First-principles data

We ran LDA on r²SCAN+rVV10 geometries on a free-standing (101) slab of tetragonal (P42/nmc) HfO2 with 6 cation layers (indexed on a 3.6 × 3.6 × 5.2 Å cell, bare, doped with 1 N for O and 1 F for O per 45 Å² cell, dopants in the outermost cation layer) (remark: the same calculation in r2SCAN+rVV10 missed its lab check; the doped film is only metastable; the doped film is only metastable with the dopants in the middle) and found that its segregation energy relative to the middle of the film (negative if favorable) is -0.985 eV per N.